Computed values

With r2SCAN, we obtain for orthorhombic BeHgCdSe$_3$ (beryllium mercury cadmium selenide) in Imm2, #44 a mass density of 6.267 g/cc, a mean nearest-neighbour distance of 2.474 Å, a cell parameter a of 4.030 Å, a lattice parameter b of 4.045 Å, a unit-cell parameter c of 18.17 Å and a ⟨d$_{NN}$⟩ (Se site, 4-fold coordination) of 2.533 Å.